{"formula": "Hf2 Se1 Te3", "sg": "No. 8", "xc": "HSEsol", "calculated band gap [eV]": 0.00}
{"formula": "Al1 Ru1 Ta1", "sg": "No. 107", "xc": "PBEsol+DMFT", "largest lasting moment of a d shell in the paramagnet [μB]": 0.030, "largest instantaneous moment of a d shell [μB]": 1.462, "mass enhancement of the quasiparticles": 1.065}